* LaYV₂O₆ [P4/mmm]: DFT (r2SCAN) (remark: not the ground state) near-Fermi-level density of states (DOS, window half-width ≈ 0.2 eV) 0.423 states/eV per atom
* NiAs-type molybdenum mononitride, +3% biaxial strain parallel to (0001): vdW-DF-cx near-Fermi-level density of states (DOS, window half-width ≈ 0.2 eV) 0.506 states/eV per atom, average electron speed at the Fermi level 6.421 10⁵ m/s